First-principles data

1. reaction of aqueous NH2O⁻ with Si(OSiH3)3-H (a cluster model of the native oxide on silicon) that breaks the Si-H bond, 1 M etchant, 3 more waters treated explicitly, associative channel: r²SCAN-D4/SMD//B3LYP-D4 (remark: this method missed its lab check) Gibbs energy barrier at 25 °C (largest rise from the reactants or any minimum reached first) 38.5 kJ/mol, log10 of the Eyring rate per bond in s⁻¹ (25 °C, 1 mol/L of etchant) 6.0
2. acid hydrolysis of the Si–N bond in the silicon nitride cluster model Si(OH)3-N(SiH3)2 by H3O⁺ in aqueous solution, 1 M etchant, 3 more waters treated explicitly, associative channel: DLPNO-CCSD(T)/CBS//B3LYP-D4 plus ωB97M-V/SMD solvation (remark: this method missed its lab check; ωB97M-V's Si-N barriers are far below those from measured etch rates) Gibbs energy barrier at 25 °C (largest rise from the reactants or any minimum reached first) 71.6 kJ/mol, log10 of the Eyring rate per bond in s⁻¹ (25 °C, 1 mol/L of etchant) 0.2
3. aqueous reaction in which the ClO⁻ anion oxidizes the silicon–germanium bond of the SiGe model cluster SiH2(GeH3)-GeH3, 3 extra explicit H2O, [etchant] = 1 M, multistep oxidation pathway: LC-ωPBE-D3(BJ)/SMD//B3LYP-D4 (remark: this method missed its lab check; ωB97M-V's barriers for Ge and SiGe are far above those from measured etch rates) Gibbs energy barrier at 25 °C (largest rise from the reactants or any minimum reached first) 85.2 kJ/mol, log10 of the Eyring rate per bond in s⁻¹ (25 °C, 1 mol/L of etchant) -2.1
4. the aqueous cleavage of the Si-Si bond of SiH2(OH)-SiH3 (a cluster model of silicon) by HF2⁻, 3 further explicit waters, etchant at 1 mol/L, associative path: LC-ωPBE-D3(BJ)/SMD//B3LYP-D4 (remark: this method missed its lab check) Gibbs energy barrier at 25 °C (largest rise from the reactants or any minimum reached first) 80.9 kJ/mol, log10 of the Eyring rate per bond in s⁻¹ (25 °C, 1 mol/L of etchant) -1.4
5. H2SO4-aided reaction of Si(OH)3-NHSiH3 (SiN cluster model) with liquid water to break the Si-N bond, 3 additional explicit water molecules, 1 M preassociated etchant, alternative associative pathway, not the lowest path found: r²SCAN-D4/SMD//B3LYP-D4 (remark: this method missed its lab check; ωB97M-V's Si-N barriers are far below those from measured etch rates) Gibbs energy barrier at 25 °C (largest rise from the reactants or any minimum reached first) 27.1 kJ/mol
6. hydrolytic Si–O cleavage facilitated by aqueous H2PO4⁻ in a SiF3-OSiH3 cluster representing SiO2, 1 M etchant, 3 more waters treated explicitly, associative channel, distinct from the lowest-lying path found: ωB97M-V/C-PCM//B3LYP-D4 (remark: this method missed its lab check) Gibbs energy barrier at 25 °C (largest rise from the reactants or any minimum reached first) 56.8 kJ/mol
7. HF2⁻-mediated Si–Ge bond scission in the SiGe model cluster Si(SiH3)2(OH)-GeH3 in water, 1 M etchant, 3 more waters treated explicitly, associative channel: LC-ωPBE-D3(BJ)/SMD//B3LYP-D4 (remark: this method missed its lab check; rough, as its top isn't a saddle; ωB97M-V's barriers for Ge and SiGe are far above those from measured etch rates) Gibbs energy barrier at 25 °C (largest rise from the reactants or any minimum reached first) 86.5 kJ/mol, log10 of the Eyring rate per bond in s⁻¹ (25 °C, 1 mol/L of etchant) -2.4
8. aqueous cleavage of the Si-B bond of SiH2(OH)-BH3⁻ (a cluster model of boron-doped silicon) by water, pure water, 3 explicit water molecules added, direct adduct-free alternative to the lowest pathway identified: LC-ωPBE-D3(BJ)/SMD//B3LYP-D4 (remark: this method missed its lab check) Gibbs energy barrier at 25 °C (largest rise from the reactants or any minimum reached first) 138.8 kJ/mol